PET-OMAD-S (machine-learned potential) predicts that ZrSnS3Se (C2/m, no. 12) (remark: without LO-TO splitting) has a maximum zone-center phonon frequency (no LO-TO splitting) of 316 1/cm.
DFT (r2SCAN) gives MoFe2ScN (P4/mmm, no. 123) (remark: not the ground state; without LO-TO splitting) a maximum zone-center phonon frequency (no LO-TO splitting) of 526 1/cm.
In the lab, Si0.5Ge0.5 (alloy, amorphous) shows an optical gap of 1.43 eV (film, hydrogenated a-Si,Ge:H, about 50 at.% Ge, magnetron sputtered, Tauc plot). hybrid DFT (HSE06) gives ordered Si0.5Ge0.5 (P-6m2, no. 187) a calculated VBM–CBM gap of 0.9 eV.
hybrid DFT (HSE06) gives LaPdNi4 (Cmmm, no. 65) (remark: doubtful) a formation energy of -0.5 eV atom⁻¹.
MACE-MPA-0 (machine-learned potential) gives ordered In0.5Al0.5Te (R-3m, no. 166) (remark: without LO-TO splitting) a maximum zone-center phonon frequency (no LO-TO splitting) of 223 1/cm.
hybrid DFT (HSE06) gives BaCaAg2As2 (P-3m1, no. 164) (-1% (11-20) biaxial strain) a calculated VBM–CBM gap of 0.5 eV.
PBEsol+DMFT predicts that Mo5NbRh2 (P-4m2, no. 115) has a largest screened d-shell local moment in the paramagnetic phase of 0.162 μB, a largest instantaneous d-shell magnetic moment of 1.787 μB and a quasiparticle mass enhancement of 1.161.
DFT-PBEsol predicts that AgCuPS4 (I-4, no. 82) (-1.5% (001) biaxial strain) has a calculated VBM–CBM gap of 0.0 eV.
DFT-PBEsol gives ordered Sr0.5Ca0.5 (R-3m, no. 166) an atomic volume of 46 Å3/atom.
CHGNet 0.3.0 (machine-learned potential) gives double perovskite NaLa2TaO6 (+1.5% shear deformation between [010] and [100]) an E(ε) − E(0) of 0.375 meV per atom and a shearing stress of 0.558 GPa.
DFT-PBEsol gives ordered LaIn0.5Al0.5 (P4/mmm, no. 123) a mean ρ_0 × λ over crystal directions of 31.32 10⁻¹⁶ Ω m², a ρλ perpendicular to the c-axis of 30.68 10⁻¹⁶ Ω m², a product of resistivity and electron mean free path along the c direction of 32.67 10⁻¹⁶ Ω m², an isotropic Poisson ratio (VRH) of 0.292, a longitudinal acoustic velocity (polycrystalline average) of 3.782 km/s and an isotropic aggregate V_S of 2.050 km/s.
hybrid DFT (HSE06) predicts that K3CuO2 (Ibam, no. 72) has an atomic volume of 20 Å3/atom.
PBEsol0+SOC predicts that fergusonite lutetium orthoniobate (C2/c, no. 15) has an atomic volume of 12 Å3/atom.
DFT (r2SCAN) predicts that Ba2Cu2STeSe (Cm, no. 8) (+2% (001) biaxial strain) (remark: without LO-TO splitting) has a maximum zone-center phonon frequency (no LO-TO splitting) of 248 1/cm.
vdW-DF-C09 predicts that ReSTe (F-43m, no. 216) (remark: doubtful: it includes the strain energy of another functional's geometry) has a formation energy of -0.5 eV atom⁻¹.
r2SCAN+D3(BJ) predicts that TaWS3Se (P3m1, no. 156) has a D(E) averaged from about 0.2 eV below to about 0.2 eV above E_F of 0.406 states/eV per atom.
vdW-DF-C09 predicts that InAl4PAs4 (Cm, no. 8) (remark: doubtful: it includes the strain energy of another functional's geometry) has a formation energy of -0.4 eV atom⁻¹.
hybrid DFT (HSE06) gives Cs2ThBr5I (I4mm) (+0.8% uniaxial strain along [100]) a calculated VBM–CBM gap of 4.9 eV.
DFT-PBEsol gives Al2TeSe4 (I4/m) a formation energy of -0.6 eV atom⁻¹.
DFT-PBEsol predicts that B2 TiCo has a D(E) averaged from about 0.2 eV below to about 0.2 eV above E_F of 1.056 states/eV per atom, an average Fermi velocity of 3.200 10⁵ m/s, a degree of spin polarisation around E_F of 19.19 % and a maximum atom-resolved spin moment of 0.826 μB.
HISS+SOC gives Ag2UO4 (I4/mmm, no. 139) a single-crystal elastic constant C33 of 149.9 GPa, a single-crystal elastic constant C44 of 13.91 GPa and an isotropic Poisson ratio (VRH) of 0.374.
DFT-PBEsol gives RhSi2 (Fm-3m, no. 225) a D(E) averaged from about 0.4 eV below to about 0.4 eV above E_F of 0.328 states/eV per atom and an ω_max(Γ) of the simulation cell of 344.3 1/cm.
PET-OMat-S (machine-learned potential) predicts that Ca2Zn3Se3TeS (Cm, no. 8) has a Voigt–Reuss–Hill shear modulus of 12.92 GPa, a modulus of elasticity (Hill average) of 34.71 GPa, an isotropic Poisson ratio (VRH) of 0.344, a longitudinal acoustic velocity (polycrystalline average) of 3.577 km/s, an isotropic aggregate V_S of 1.746 km/s and a Debye temperature from elastic constants of 196.2 K.
hybrid DFT (HSE06) predicts that BeCdGe2As4 (I-4, no. 82) (uniaxial strain ε = -2% along [001]) has an atomic volume of 22 Å3/atom.